Relaxed structures from a DFT study of interstitial Ag near the interface of amorphous Al2O3 on amorphous InGa3Zn2O8

They can include metastable forms and reference structures, such as a clean host or a free molecule. Learned potentials proposed many of the starting structures, and made any amorphous part.

A periodic cell (AgAl52Ga30In10O158Zn20, charge +3), relaxed in r2SCAN:
271
Lattice="11 0 0 0 11 0 0 0 25.3497" pbc="T T T"
Ga 8.37 3.832 0.069
O 7.81 9.307 0.131
In 2.46 3.83 0.328
O 0.366 10.052 0.279
Zn 7.132 0.154 0.48
Zn 3.629 0.71 0.658
O 9.071 5.623 0.665
Ga 9.604 9.286 0.774
Ga 5.534 5.073 0.935
O 6.293 6.919 0.864
O 3.722 5.487 1.01
Ga 3.205 7.264 1.03
O 5.752 3.146 1.165
In 0.061 6.208 1.251
O 1.449 7.821 1.283
O 0.236 1.116 1.747
O 2.988 2.315 1.664
O 3.306 10.143 1.732
Zn 10.753 2.989 1.792
O 8.822 3.28 1.759
Ag 8.096 6.948 1.768
Zn 1.438 9.853 1.933
O 8.981 10.502 2.127
O 6.211 0.376 2.173
O 9.862 7.77 2.26
O 0.716 4.548 2.428
Ga 6.051 2.125 2.626
O 3.97 7.756 2.682
O 5.933 5.334 2.832
Ga 10.252 0.386 3.174
O 7.217 8.033 3.202
Zn 8.155 4.227 3.296
Ga 5.578 7.127 3.254
Ga 2.794 2.031 3.436
Ga 3.889 9.959 3.447
In 7.286 10.141 3.455
O 0.336 9.807 3.606
O 4.636 2.47 3.87
O 7.289 2.553 3.91
Zn 4.691 4.484 4.005
O 0.838 6.776 4.022
Ga 10.578 8.091 3.964
O 2.778 0.353 4.105
Ga 1.255 4.851 4.172
Zn 2.687 7.221 4.245
O 10.078 1.849 4.307
O 5.447 9.811 4.381
O 1.859 3.037 4.605
O 3.119 5.375 4.692
O 8.316 5.438 4.703
O 8.664 10.763 4.893
O 3.058 8.92 4.973
Ga 8.32 1.614 5.149
Zn 7.734 7.228 5.086
Zn 1.604 10.299 5.139
O 5.556 7.245 5.165
O 9.48 8.048 5.419
Ga 5.379 2.366 5.619
O 5.764 4.172 5.724
Zn 10.723 2.816 5.896
O 0.509 4.628 5.904
Ga 4.709 8.855 5.962
O 6.649 1.133 6.057
Zn 4.731 5.906 6.352
O 8.787 2.78 6.567
In 2.409 3.78 6.643
In 7.667 4.715 6.612
O 0.476 10.175 6.638
In 9.17 9.698 6.721
O 3.962 2.33 6.794
Zn 10.763 6.125 6.88
O 4.535 10.448 6.961
O 7.087 9.152 7.098
Ga 6.309 10.806 7.347
O 1.374 7.01 7.376
O 0.935 2.355 7.483
O 9.132 5.755 7.617
O 6.221 6.065 7.627
O 3.625 5.085 7.735
O 4.207 8.04 7.726
Zn 1.445 0.469 7.84
Ga 0.844 8.662 7.789
O 8.899 0.197 8.191
O 10.094 8.66 8.377
Ga 4.456 1.885 8.508
In 8.061 2.132 8.561
O 6.144 1.129 8.69
Zn 2.9 6.694 8.73
Ga 3.856 9.794 8.652
O 7.101 3.989 8.764
In 6.174 7.818 8.804
O 1.994 9.589 8.806
O 3.181 0.692 8.941
Ga 5.363 4.839 8.889
Ga 0.368 2.71 9.265
Zn 8.796 5.097 9.399
O 9.637 3.208 9.571
O 5.504 9.689 9.58
O 4.524 3.296 9.674
O 0.263 0.855 9.762
O 1.626 3.95 9.792
Ga 9.497 7.87 9.911
Ga 9.594 10.956 9.929
O 4.827 6.301 9.952
O 7.777 7.269 9.976
Zn 1.954 0.074 10.423
O 10.071 6.223 10.451
Zn 6.283 0.198 10.587
O 8.187 1.022 10.611
O 2.057 6.959 10.555
Ga 3.087 3.347 10.832
O 9.816 9.435 10.974
In 0.781 5.391 11.214
O 3.041 9.77 11.261
O 2.458 1.755 11.508
In 9.179 2.595 11.741
Zn 7.878 6.323 11.783
Ga 4.47 6.358 11.778
Ga 2.206 8.285 11.871
O 5.309 1.009 12.043
O 3.526 4.686 12.03
O 0.023 3.536 12.059
O 8.172 4.444 12.101
O 6.101 6.919 12.399
Zn 3.706 0.099 12.545
O 10.301 1.029 12.797
Ga 1.08 1.529 12.782
Ga 9.883 9.094 12.855
O 3.498 7.465 12.951
O 8.52 7.842 12.97
O 0.654 8.331 12.977
O 0.713 5.646 13.302
Ga 6.187 1.858 13.387
O 1.975 0.017 13.455
Ga 6.759 8.254 13.54
O 8.036 2.108 13.619
O 5.985 3.67 13.645
Zn 4.105 4.124 13.76
Al 7.823 4.091 13.818
O 6.581 10.05 13.755
Al 0.181 4.069 13.853
O 1.385 2.775 14.031
Al 0.747 7.075 14.272
O 9.738 10.02 14.437
Ga 9.463 0.932 14.586
O 9.545 4.032 14.566
O 7.511 5.604 14.784
Al 3.773 7.509 14.799
O 4.226 5.709 14.989
O 5.533 1.364 15.099
O 5.797 7.62 15.081
O 3.42 9.317 15.055
Al 2.032 10.462 15.109
O 2.129 6.839 15.279
O 10.369 7.283 15.311
Al 6.503 10.853 15.298
O 3.32 3.439 15.505
Al 5.893 5.794 15.619
Al 8.813 6.49 15.699
Al 1.525 2.51 15.804
O 0.846 4.305 15.846
Al 2.559 5.148 15.84
O 8.095 0.374 15.905
O 10.577 1.912 15.876
Al 9.992 8.988 15.941
O 2.331 0.939 16.018
O 0.728 9.636 16.029
Al 4.833 2.707 16.145
O 8.308 8.209 16.076
Al 9.878 3.586 16.365
O 5.867 4.131 16.473
O 5.791 9.82 16.512
Al 6.636 8.221 16.717
Al 4.122 9.374 16.697
O 8.18 2.888 16.938
O 9.072 5.204 16.928
O 4.131 7.661 16.989
O 6.745 6.376 17.184
Al 7.397 4.436 17.344
Al 8.068 1.229 17.459
O 4.388 1.941 17.632
O 2.662 5.319 17.586
O 2.981 10.188 17.647
O 1.642 2.577 17.743
Al 1.224 9.614 17.761
Al 2.767 1.018 17.878
Al 2.977 6.988 18.132
O 10.293 9.118 18.116
O 10.421 3.491 18.204
O 6.637 0.652 18.335
O 1.504 7.954 18.266
Al 1.328 4.337 18.351
O 6.963 8.564 18.442
O 9.459 0.827 18.481
Al 0.026 1.815 18.509
O 1.008 0.221 18.558
O 0.259 5.715 18.719
Al 7.371 6.869 18.906
Al 9.577 5.059 18.976
Al 10.863 7.446 18.99
O 7.615 4.763 19.083
O 9.11 6.862 19.09
Al 5.205 1.573 19.175
Al 6.493 10.09 19.334
Al 9.557 10.256 19.337
O 3.482 0.944 19.651
O 3.644 6.799 19.741
O 4.869 9.356 19.689
O 2.106 4.217 20.038
O 5.994 2.941 20.12
O 6.138 6.491 20.133
O 0.593 1.922 20.223
O 8.052 10.06 20.231
Al 1.118 0.169 20.441
Al 6.265 4.728 20.472
O 5.787 0.471 20.62
O 2.233 9.74 20.602
O 0.251 7.519 20.73
Al 5.035 7.847 20.658
Al 3.898 10.498 20.656
O 9.838 4.738 20.76
Al 3.098 5.511 20.786
O 10.559 10.36 20.752
Al 1.48 3.024 21.209
Al 6.617 1.823 21.423
O 4.539 4.72 21.498
Al 0.218 5.8 21.53
Al 1.832 8.153 21.528
O 6.317 8.595 21.769
O 8.32 2.22 21.896
O 1.958 6.273 21.863
O 3.711 8.129 21.92
Al 7.741 9.536 21.892
Al 8.874 3.964 22.02
O 7.28 4.806 21.994
O 2.867 2.426 22.18
O 1.131 0.438 22.251
O 0.656 4.008 22.364
O 4.005 10.9 22.501
Al 4.254 3.391 22.635
Al 10.762 10.219 22.558
O 9.263 9.062 22.687
O 5.73 2.425 22.833
O 7.224 0.032 22.906
Al 2.594 0.857 23.021
O 10.327 6.038 23.046
O 0.958 8.885 23.042
Al 8.526 1.292 23.445
Al 6.743 5.723 23.405
Al 9.515 7.488 23.513
Al 4.26 7.987 23.54
Al 5.482 10.762 23.478
O 9.311 3.771 23.785
O 5.341 6.657 23.837
O 7.838 7.046 23.848
O 10.063 0.506 23.866
Al 0.035 4.348 23.953
O 5.399 9.182 24.281
O 4.127 3.478 24.398
O 2.168 0.797 24.7
Al 5.796 2.604 24.717
O 6.688 4.489 24.744
O 2.927 8.036 24.697
Al 6.671 8.036 24.787
Al 1.127 8.515 24.791
O 5.281 0.828 24.908
O 7.645 1.935 24.867
O 1.099 5.313 25.02
O 10.375 7.884 25.014
O 0.438 2.839 25.111
Al 0.432 0.96 25.212

A periodic cell (AgAl52Ga30In10O158Zn20, charge +1), relaxed in r2SCAN:
271
Lattice="11 0 0 0 11 0 0 0 25.3497" pbc="T T T"
Ga 8.385 3.721 0.037
O 9.649 5.107 0.173
O 7.881 9.365 0.211
In 2.457 3.878 0.283
O 0.346 10.063 0.282
Zn 7.311 0.229 0.535
Zn 3.629 0.783 0.665
Ga 5.545 5.122 0.923
O 6.082 7.069 0.945
Ga 9.636 9.199 0.926
Ga 3.287 7.301 1.004
O 3.728 5.489 1.076
O 5.743 3.144 1.153
In 0.144 6.253 1.226
O 1.517 7.879 1.246
Ag 8.231 6.319 1.56
O 0.23 1.192 1.725
O 2.967 2.375 1.65
Zn 10.677 3.077 1.712
O 3.349 10.208 1.72
O 8.7 3.21 1.791
Zn 1.492 9.905 1.876
O 6.269 0.369 2.169
O 8.994 10.552 2.174
O 9.929 7.811 2.277
O 0.666 4.573 2.418
Ga 6.033 2.108 2.609
O 4.023 7.821 2.651
O 6.047 5.328 2.823
Ga 10.289 0.454 3.136
Ga 5.706 7.194 3.102
Zn 8.072 4.141 3.317
O 7.329 8.012 3.328
Ga 2.78 2.084 3.423
Ga 3.888 9.971 3.443
In 7.297 10.088 3.479
O 0.42 9.922 3.572
O 4.623 2.532 3.847
O 1.045 6.806 3.929
Ga 10.841 8.159 3.862
O 7.203 2.49 4
Zn 4.742 4.557 3.976
O 2.826 0.412 4.099
Ga 1.254 4.878 4.13
O 10.031 1.823 4.34
Zn 2.932 7.169 4.267
O 5.434 9.877 4.409
O 1.744 2.999 4.587
Zn 8.364 7.078 4.58
O 3.103 5.239 4.705
O 8.538 5.251 4.737
O 2.989 8.973 4.949
O 5.145 7.228 5.027
O 8.619 10.706 4.984
Zn 1.629 10.398 5.142
Ga 8.327 1.572 5.205
O 9.846 7.991 5.44
Ga 5.457 2.419 5.557
O 5.828 4.231 5.704
Zn 10.722 2.897 5.848
O 0.511 4.704 5.867
Ga 4.645 8.86 5.917
O 6.669 1.179 6.157
Zn 4.762 5.924 6.361
In 2.442 3.83 6.549
O 8.802 2.803 6.582
In 7.691 4.777 6.638
O 4.013 2.382 6.74
Zn 10.742 6.254 6.74
In 9.162 9.634 6.725
O 0.525 10.23 6.664
O 4.529 10.441 6.969
O 7.106 9.165 7.197
O 1.381 7.034 7.4
Ga 6.299 10.803 7.354
O 0.949 2.427 7.462
O 9.174 5.801 7.632
O 6.231 6.083 7.647
O 3.645 5.089 7.739
O 4.197 8.049 7.741
Zn 1.454 0.541 7.805
Ga 0.882 8.702 7.775
O 8.922 0.202 8.182
O 10.124 8.676 8.378
Ga 4.449 1.901 8.454
In 8.045 2.127 8.531
Ga 3.85 9.785 8.646
O 6.12 1.118 8.723
Zn 2.897 6.702 8.717
O 7.108 3.997 8.773
In 6.171 7.843 8.8
O 3.151 0.724 8.899
Ga 5.358 4.844 8.885
O 2.008 9.563 8.877
Ga 0.367 2.736 9.232
Zn 8.837 5.087 9.382
O 9.634 3.208 9.571
O 5.454 9.681 9.636
O 4.52 3.286 9.664
O 0.265 0.882 9.755
O 1.618 3.954 9.827
Ga 9.502 7.875 9.893
Ga 9.6 10.967 9.912
O 4.832 6.297 9.965
O 7.773 7.316 9.994
Zn 1.949 0.066 10.395
O 10.055 6.234 10.485
Zn 6.258 0.21 10.587
O 8.184 1.021 10.611
O 2.078 6.944 10.589
Ga 3.092 3.335 10.828
O 9.825 9.442 10.969
In 0.776 5.391 11.225
O 3.012 9.79 11.314
O 2.461 1.744 11.521
In 9.169 2.595 11.727
Zn 7.869 6.326 11.761
Ga 4.452 6.356 11.78
Ga 2.201 8.285 11.887
O 3.53 4.67 12.04
O 5.303 1.009 12.071
O 0.002 3.54 12.078
O 8.156 4.442 12.105
O 6.09 6.903 12.414
Zn 3.681 0.125 12.563
O 10.291 1.028 12.796
Ga 1.069 1.527 12.784
Ga 9.872 9.09 12.842
O 3.492 7.46 12.974
O 8.508 7.84 12.976
O 0.642 8.326 12.992
O 0.708 5.642 13.315
Ga 6.183 1.849 13.412
O 1.958 0.029 13.495
Ga 6.745 8.24 13.549
O 8.031 2.102 13.628
O 5.978 3.662 13.668
Zn 4.093 4.115 13.772
Al 7.814 4.092 13.819
O 6.568 10.035 13.781
Al 0.172 4.066 13.865
O 1.382 2.773 14.035
Al 0.734 7.07 14.284
O 9.719 10.014 14.428
Ga 9.448 0.927 14.582
O 9.531 4.039 14.573
O 7.494 5.602 14.786
Al 3.76 7.504 14.822
O 4.208 5.7 15.007
O 5.524 1.352 15.123
O 5.78 7.608 15.095
O 3.398 9.309 15.088
Al 2.017 10.463 15.144
O 2.113 6.831 15.296
O 10.351 7.279 15.317
Al 6.489 10.836 15.323
O 3.309 3.429 15.52
Al 5.879 5.78 15.629
Al 8.795 6.481 15.709
Al 1.503 2.509 15.814
O 0.835 4.3 15.842
O 8.087 0.356 15.918
O 10.56 1.912 15.857
Al 2.545 5.139 15.857
Al 9.969 8.988 15.932
O 2.31 0.945 16.044
O 8.292 8.203 16.085
O 0.694 9.647 16.05
Al 4.814 2.691 16.168
Al 9.852 3.57 16.369
O 5.849 4.117 16.485
O 5.77 9.799 16.529
Al 6.62 8.203 16.735
Al 4.099 9.36 16.738
O 8.159 2.869 16.934
O 9.043 5.187 16.929
O 4.107 7.644 17.006
O 6.732 6.359 17.187
Al 7.377 4.414 17.359
Al 8.05 1.214 17.476
O 2.65 5.302 17.605
O 2.941 10.19 17.65
O 4.366 1.931 17.654
O 1.619 2.585 17.767
Al 1.186 9.62 17.79
Al 2.738 1.02 17.909
Al 2.943 6.978 18.148
O 10.396 3.482 18.201
O 10.278 9.122 18.153
O 6.618 0.628 18.332
O 1.483 7.958 18.267
Al 1.296 4.344 18.373
O 9.45 0.834 18.491
O 6.945 8.535 18.456
O 0.985 0.235 18.587
Al 0.008 1.826 18.56
O 0.218 5.734 18.614
Al 7.342 6.839 18.929
Al 9.564 5.063 18.954
Al 10.841 7.439 19.001
O 7.605 4.731 19.093
O 9.081 6.853 19.102
Al 5.183 1.551 19.198
Al 6.462 10.057 19.349
Al 9.547 10.271 19.366
O 4.817 9.321 19.638
O 3.439 0.93 19.669
O 3.582 6.794 19.762
O 1.987 4.265 20.093
O 6.071 6.428 20.093
O 5.987 2.872 20.155
O 8.035 10.085 20.226
O 0.567 1.941 20.272
Al 1.116 0.181 20.474
Al 6.216 4.671 20.493
O 5.715 0.402 20.587
Al 5.015 7.822 20.632
O 2.208 9.735 20.605
O 9.879 4.716 20.712
O 0.258 7.478 20.732
Al 3.89 10.468 20.668
Al 3.053 5.515 20.823
O 10.548 10.37 20.78
Al 1.392 3.07 21.304
O 4.495 4.663 21.431
Al 6.609 1.674 21.482
Al 1.827 8.158 21.549
Al 0.209 5.782 21.602
O 8.309 2.191 21.731
O 6.354 8.546 21.656
Al 8.847 3.944 21.907
O 1.954 6.298 21.932
O 3.722 8.174 21.905
Al 7.705 9.572 21.897
O 7.282 4.832 21.989
O 2.827 2.453 22.204
O 1.135 0.433 22.27
O 0.604 4.074 22.473
O 4.001 10.91 22.521
Al 4.25 3.392 22.632
Al 10.735 10.235 22.592
O 9.216 9.079 22.718
O 7.128 0.098 22.798
O 5.737 2.446 22.836
Al 2.593 0.872 23.036
O 10.151 6.024 23.01
O 0.933 8.888 23.047
Al 8.713 1.61 23.412
Al 6.73 5.746 23.418
Al 4.305 7.908 23.51
Al 5.474 10.746 23.519
O 9.269 3.45 23.611
Al 9.444 7.508 23.563
O 5.192 6.444 23.67
O 10.08 0.562 23.85
O 7.766 7.082 23.994
Al 10.865 4.458 24.103
O 5.475 9.111 24.222
O 4.135 3.474 24.395
O 2.157 0.825 24.711
Al 5.77 2.586 24.721
O 2.975 8.066 24.665
O 6.745 4.528 24.779
Al 1.149 8.521 24.793
O 5.271 0.822 24.921
O 7.646 1.923 24.853
O 1.212 5.388 24.953
O 10.386 7.856 25.024
Al 6.725 8.133 25.018
O 0.402 2.874 25.121
Al 0.423 0.995 25.215

A periodic cell (AgAl52Ga30In10O158Zn20, charge +3), relaxed in r2SCAN:
271
Lattice="11 0 0 0 11 0 0 0 25.3497" pbc="T T T"
O 7.858 9.323 0.177
In 2.418 3.828 0.281
O 0.342 9.999 0.268
Zn 7.287 0.153 0.654
Zn 3.584 0.725 0.697
O 9.364 5.135 0.768
Ga 5.608 5.2 0.84
O 5.938 7.085 0.881
Ga 9.612 9.2 0.887
Ga 3.364 7.3 1.048
O 5.774 3.216 1.105
O 3.722 5.391 1.23
O 1.565 7.842 1.281
In 0.167 6.283 1.411
O 9.057 3.811 1.475
O 0.143 1.114 1.696
O 2.953 2.367 1.699
Zn 10.882 2.986 1.804
O 3.268 10.175 1.768
Zn 1.405 9.817 1.924
Ag 8.08 6.504 1.964
O 8.895 10.604 2.096
O 6.191 0.454 2.236
O 9.91 7.9 2.253
O 0.802 4.526 2.438
Ga 6.03 2.222 2.601
O 3.962 7.788 2.753
O 5.866 5.425 2.883
Ga 10.186 0.417 3.188
Zn 4.08 4.651 3.175
Ga 5.637 7.285 3.324
Ga 2.774 2.074 3.486
O 7.289 8.081 3.458
Ga 3.85 9.97 3.475
In 7.239 10.162 3.531
O 7.46 2.756 3.621
O 0.327 9.899 3.608
O 4.609 2.72 3.783
O 0.781 6.775 3.896
Ga 10.555 8.155 3.949
Zn 7.261 4.629 4.032
O 2.853 0.424 4.175
O 10.108 1.983 4.216
Ga 1.177 4.863 4.21
Zn 2.634 7.237 4.242
O 5.379 9.795 4.416
O 3.036 5.364 4.609
O 1.796 3.031 4.671
O 8.746 10.904 4.816
Ga 8.323 1.797 4.994
O 2.928 8.947 4.985
O 8.274 5.811 5.072
Zn 1.572 10.403 5.118
O 5.329 7.263 5.22
Zn 7.665 7.617 5.412
Ga 5.329 2.555 5.524
O 9.732 8.099 5.575
O 6.568 1.194 5.668
O 6.048 4.212 5.715
Zn 10.716 2.847 5.897
O 0.44 4.706 5.926
Ga 4.533 8.799 6
Zn 4.829 5.727 6.234
O 8.759 2.83 6.527
In 2.36 3.844 6.671
Zn 10.664 6.343 6.713
In 9.319 9.871 6.68
O 0.523 10.289 6.665
O 3.985 2.434 6.751
O 7.224 9.236 6.795
In 7.806 4.873 6.894
O 4.527 10.435 6.934
Ga 6.308 10.857 6.964
O 1.373 7.087 7.322
O 0.934 2.402 7.498
O 3.654 5.119 7.687
O 6.204 6.112 7.685
O 4.178 8.094 7.831
Ga 0.88 8.732 7.792
Zn 1.514 0.538 7.858
O 9.317 5.823 7.907
O 9.03 0.289 8.168
O 6.22 1.104 8.419
Ga 4.542 1.897 8.426
O 10.141 8.785 8.423
In 8.088 2.139 8.541
Zn 2.875 6.723 8.674
Ga 3.904 9.856 8.683
O 2.025 9.673 8.803
O 3.257 0.747 8.941
O 7.143 4.014 8.857
Ga 5.373 4.852 8.913
In 6.091 7.798 8.947
Ga 0.398 2.72 9.298
O 9.659 3.176 9.598
O 4.566 3.281 9.637
Zn 8.883 5.037 9.623
O 5.532 9.711 9.621
O 0.309 0.877 9.804
O 1.666 3.959 9.798
Ga 9.517 7.866 9.868
Ga 9.653 10.933 9.903
O 4.821 6.281 9.997
O 7.776 7.365 10.019
Zn 1.997 0.076 10.428
O 2.041 6.974 10.522
Zn 6.364 0.171 10.564
O 8.202 0.993 10.575
O 10.04 6.293 10.659
Ga 3.133 3.322 10.813
O 9.837 9.435 10.984
In 0.815 5.401 11.225
O 3.076 9.752 11.254
O 2.499 1.746 11.518
In 9.203 2.545 11.746
Ga 4.5 6.322 11.826
Zn 7.952 6.354 11.81
Ga 2.224 8.272 11.863
O 5.349 0.996 12.005
O 0.035 3.536 12.037
O 3.555 4.653 12.029
O 8.194 4.425 12.062
O 6.134 6.905 12.402
Zn 3.759 0.069 12.537
O 10.334 1.014 12.802
Ga 1.119 1.497 12.787
Ga 9.908 9.078 12.842
O 3.504 7.439 12.956
O 8.537 7.84 13.019
O 0.682 8.314 12.987
O 0.764 5.617 13.318
Ga 6.204 1.834 13.371
Ga 6.77 8.245 13.55
O 2.02 10.993 13.454
O 8.053 2.081 13.605
O 6.004 3.65 13.616
Al 0.19 4.044 13.827
Zn 4.116 4.08 13.763
Al 7.838 4.076 13.787
O 6.565 10.039 13.753
O 1.389 2.754 14.034
Al 0.768 7.054 14.278
O 9.753 10.003 14.428
O 9.559 4.009 14.547
Ga 9.476 0.907 14.587
O 7.523 5.58 14.764
Al 3.783 7.482 14.811
O 4.238 5.68 14.98
O 5.54 1.347 15.084
O 5.805 7.595 15.08
O 3.426 9.287 15.063
Al 2.042 10.432 15.111
O 2.142 6.812 15.297
O 10.38 7.257 15.307
Al 6.503 10.834 15.3
O 3.329 3.409 15.503
Al 5.907 5.763 15.608
Al 8.821 6.465 15.689
Al 1.52 2.478 15.809
Al 2.569 5.116 15.842
O 8.1 0.344 15.903
O 10.584 1.883 15.867
O 0.855 4.268 15.876
Al 9.997 8.963 15.923
O 2.33 0.91 16.021
O 0.728 9.614 16.033
Al 4.838 2.675 16.145
O 8.318 8.187 16.07
Al 9.89 3.557 16.355
O 5.878 4.098 16.46
O 5.795 9.795 16.511
Al 6.644 8.195 16.71
Al 4.126 9.346 16.707
O 8.192 2.849 16.924
O 9.078 5.169 16.91
O 4.142 7.632 16.991
O 6.765 6.344 17.166
Al 7.411 4.395 17.33
Al 8.078 1.194 17.462
O 4.392 1.899 17.625
O 2.679 5.284 17.588
O 2.977 10.158 17.648
O 1.643 2.539 17.755
Al 1.217 9.588 17.769
Al 2.764 0.985 17.886
Al 2.972 6.96 18.121
O 10.297 9.088 18.136
O 10.421 3.454 18.203
O 6.646 0.611 18.338
Al 1.316 4.312 18.324
O 1.505 7.928 18.259
O 6.975 8.531 18.433
O 9.46 0.793 18.497
Al 0.029 1.785 18.535
O 1.008 0.192 18.579
O 0.247 5.696 18.656
Al 7.373 6.833 18.891
Al 9.585 5.027 18.961
Al 10.865 7.413 18.988
O 7.632 4.702 19.07
O 9.106 6.823 19.103
Al 5.202 1.52 19.165
Al 6.5 10.047 19.333
Al 9.555 10.22 19.356
O 3.489 0.899 19.652
O 3.612 6.785 19.741
O 4.881 9.315 19.691
O 2.054 4.207 20.033
O 5.99 2.886 20.105
O 6.097 6.418 20.053
O 0.58 1.888 20.258
O 8.048 10.016 20.25
Al 6.246 4.676 20.431
Al 1.116 0.132 20.464
O 5.772 0.418 20.622
Al 5.033 7.786 20.632
O 2.234 9.71 20.61
O 9.879 4.681 20.742
O 0.27 7.466 20.728
Al 3.908 10.452 20.672
Al 3.078 5.481 20.768
O 10.557 10.315 20.775
Al 1.461 3.018 21.224
Al 6.567 1.78 21.421
O 4.518 4.648 21.414
Al 1.855 8.118 21.533
Al 0.232 5.77 21.561
O 6.376 8.413 21.729
O 8.276 2.139 21.865
Al 8.856 3.887 21.93
O 7.29 4.783 21.945
O 1.981 6.255 21.886
O 3.734 8.135 21.906
Al 7.728 9.439 21.895
O 2.855 2.392 22.175
O 1.137 0.374 22.277
O 0.707 4.034 22.402
O 4.018 10.875 22.529
Al 4.231 3.387 22.61
Al 10.772 10.149 22.575
O 9.255 8.999 22.714
O 5.711 2.414 22.845
O 7.189 10.941 22.914
Al 2.597 0.827 23.033
O 10.289 6.008 23.058
O 0.964 8.817 23.064
Al 6.734 5.746 23.329
Al 8.501 1.163 23.381
Al 4.305 7.855 23.507
Al 5.465 10.696 23.548
Al 9.493 7.451 23.577
O 9.344 3.683 23.653
O 5.192 6.389 23.68
O 10.051 0.46 23.841
Al 0.017 4.382 23.977
O 7.802 7.015 23.991
O 5.446 9.068 24.234
O 4.086 3.472 24.382
O 2.153 0.795 24.715
Al 5.678 2.557 24.715
O 6.734 4.52 24.692
O 2.986 7.949 24.687
O 7.652 1.847 24.849
Al 1.156 8.43 24.809
O 5.243 0.797 24.945
Al 6.722 8.079 24.979
O 0.433 2.835 25.086
Ga 8.294 3.608 25.138
O 1.094 5.344 25.063
O 10.39 7.766 25.071
Al 0.399 0.925 25.187
